First-principles data

harmonic transition-state theory on r2SCAN+rVV10//rev-vdW-DF2 run on the reaction SiH2Cl2* → SiH2Cl* + Cl* on Si-terminated TaSi2(10-12) precovered with 6.5 I per nm², 1.53 nm² cell (remark: the same calculation in rev-vdW-DF2 missed its lab check on clean surfaces' barriers; the surface itself rearranges; an adsorbed state may be short-lived; the layer rearranges into a higher form than its reference, and a lower one may exist; the search may have missed a lower arrangement of the layer) finished: log10 of the reverse reaction rate per site in s⁻¹ at unit coverages and 300 °C = 5.4
harmonic transition-state theory on rev-vdW-DF2 run on the reaction Ir(EtCp)(chd)* → Ir(EtCp)* + chd* on Ir(100), chd: 1,3-cyclohexadiene (remark: this method missed its lab check on barriers; a much lower path may exist; DFT didn't follow the whole path) finished: log10 of the reverse reaction rate per site in s⁻¹ at unit coverages and 300 °C = -45.7, reactive sticking coefficient at 300 °C (log10) = -12.9
harmonic transition-state theory on RPBE//rev-vdW-DF2 run on Si2H6* dissociating to SiH3SiH2* + H* on Ru(10-15) at 2.4 Me-amd/nm², 1.69 nm² cell, Me-amd: N,N'-dimethylacetamidinate (remark: an adsorbate has partly split; an adsorbed state may be short-lived) finished: log10 of the reverse reaction rate per site in s⁻¹ at unit coverages and 300 °C = 10.2
harmonic transition-state theory on r2SCAN+rVV10//rev-vdW-DF2 run on the reaction Mo(NH3)(PF3)* → Mo(NH2)(PF3)* + H* on Mo/N-terminated β-Mo2N(001) (remark: the same calculation in rev-vdW-DF2 missed its lab check on barriers) finished: log10 of the reverse reaction rate per site in s⁻¹ at unit coverages and 300 °C = -4.8
harmonic transition-state theory on rev-vdW-DF2 run on the reaction Pt(MeCp)(CH3)3* + O* → Pt(MeCp)(CH2)(CH3)2* + OH* on Pt(111) (remark: this method missed its lab check on barriers; an adsorbate's ring lies on the surface, and has nearly left its metal) finished: log10 of the reverse reaction rate per site in s⁻¹ at unit coverages and 300 °C = -10.0
harmonic transition-state theory on optB88-vdW//rev-vdW-DF2 run on Zn(C2H5)2_ads + WCl6_ads → Zn(C2H5)2Cl_ads + WCl5_ads over W(110) (remark: the same calculation in rev-vdW-DF2 missed its lab check on barriers; a bond is so stretched that an adsorbate may be little more than its pieces; only an estimate, as no saddle converged) finished: log10 of the reverse reaction rate per site in s⁻¹ at unit coverages and 300 °C = -11.4
harmonic transition-state theory on r2SCAN+rVV10//rev-vdW-DF2 run on SiH3Cl(ads) → SiH3(ads) + Cl(ads) over EtCp-precovered (1.9 per nm²) Ni/Si-terminated NiSi(111), cell cross-section 1.54 nm^2 (remark: the same calculation in rev-vdW-DF2 missed its lab check on clean surfaces' barriers) finished: log10 of the reverse reaction rate per site in s⁻¹ at unit coverages and 300 °C = -1.2, log10 of the reactive sticking coefficient at 300 °C, neglecting site blocking by the layer = -0.3
harmonic transition-state theory on optB88-vdW//rev-vdW-DF2 run on reaction HCl* → Cl* + H* on Ru/Si-terminated CsCl-type RuSi(110) precovered with 6.2 P per nm², cell cross-section 0.97 nm^2 (remark: the same calculation in rev-vdW-DF2 missed its lab check on clean surfaces' barriers; the surface itself rearranges) finished: log10 of the reverse reaction rate per site in s⁻¹ at unit coverages and 300 °C = 6.2
harmonic transition-state theory on optB88-vdW//rev-vdW-DF2 run on H transfer to the surface (SiHI2* → SiI2* + H*) on the Si-terminated Mo3Si(110) slab with a preadsorbed N layer of 14.8 atoms nm⁻², cell cross-section 1.35 nm^2 (remark: the same calculation in rev-vdW-DF2 missed its lab check on clean surfaces' barriers; the surface itself rearranges; the layer rearranges into a lower form than its reference; the layer has a lower arrangement that the search missed; counts from the reactant's rearranged layer; the top may be too high, as its layer is in a higher form than the reactant's; may include a further rebuilding of the surface; the products may have a lower form, or attract) finished: log10 of the reverse reaction rate per site in s⁻¹ at unit coverages and 300 °C = 13.1
harmonic transition-state theory on optB88-vdW//rev-vdW-DF2 run on the reaction I2* → 2 I* on Al/Rh-terminated RhAl(110) (remark: the same calculation in rev-vdW-DF2 missed its lab check on barriers; no saddle, as the path falls straight to the products; a reactant or product has no intact minimum) finished: log10 of the reverse reaction rate per site in s⁻¹ at unit coverages and 300 °C = -8.5
harmonic transition-state theory on r2SCAN+rVV10//rev-vdW-DF2 run on reaction Al(CH3CH(CH2)CH3)(hfac)* → Al(CH3CH(CH2)CH3)* + hfac* on Al/Cu-terminated θ-CuAl2(101), hfac: hexafluoroacetylacetonate (remark: the same calculation in rev-vdW-DF2 missed its lab check on barriers; the surface itself rearranges; the saddle has no imaginary mode on a rigid slab) finished: log10 of the reverse reaction rate per site in s⁻¹ at unit coverages and 300 °C = 8.0
harmonic transition-state theory on rev-vdW-DF2 run on dissociation of WOF* into WF* and O* on the Si-terminated (112) surface of tetragonal WSi2 precovered with 9.6 O atoms/nm², cell cross-section 1.24 nm^2 (remark: this method missed its lab check on clean surfaces' barriers; the surface itself rearranges; the layer rearranges into a lower form than its reference; an adsorbed state may be short-lived; the layer has a lower arrangement that the search missed; the barrier may be too high, as the path starts above the reactants' lowest state; the saddle has no imaginary mode on a rigid slab; the layer rearranges into a higher form than its reference, and a lower one may exist; the search may have missed a lower arrangement of the layer; may include a further rebuilding of the surface; the barrier may be too low, as DFT didn't follow the whole path) finished: log10 of the reverse reaction rate per site in s⁻¹ at unit coverages and 300 °C = -4.9
harmonic transition-state theory on rev-vdW-DF2 run on reaction MoCp2* → Mo(cyclo[CCHCHCHCH])(Cp)* + H* on Si-terminated hexagonal MoSi2(10-11) (remark: this method missed its lab check on barriers; a lower path, on which other bonds change too, may exist; a much lower path may exist) finished: log10 of the reverse reaction rate per site in s⁻¹ at unit coverages and 300 °C = -2.3
harmonic transition-state theory on optB88-vdW//rev-vdW-DF2 run on reaction HfCp2(NH)* + H* → HfCp(NH)* + CpH* on Hf/N-terminated HfN(100) (remark: the same calculation in rev-vdW-DF2 missed its lab check on barriers; the saddle is only one stage's, and another may be higher; the barrier may be far too high, as the path may not begin at the reactant's lowest pose; DFT didn't follow the whole path) finished: log10 of the reverse reaction rate per site in s⁻¹ at unit coverages and 300 °C = 0.0
harmonic transition-state theory on optB88-vdW//rev-vdW-DF2 run on bond cleavage in SiH3SiHSiH3* to yield SiH3SiH* and SiH3* on the Si-terminated TiSi(210) slab (bulk cell with b < c < a) (remark: the same calculation in rev-vdW-DF2 missed its lab check on barriers) finished: log10 of the reverse reaction rate per site in s⁻¹ at unit coverages and 300 °C = 10.1
harmonic transition-state theory on r2SCAN+rVV10//rev-vdW-DF2 run on the reaction N2O* → NO* + N* on Mo(110) precovered with 2.3 (EtCp) per nm², 1.75 nm² cell (remark: the same calculation in rev-vdW-DF2 missed its lab check on clean surfaces' barriers) finished: log10 of the reverse reaction rate per site in s⁻¹ at unit coverages and 300 °C = -7.9, log10 of the reactive sticking coefficient at 300 °C, neglecting site blocking by the layer = 0.0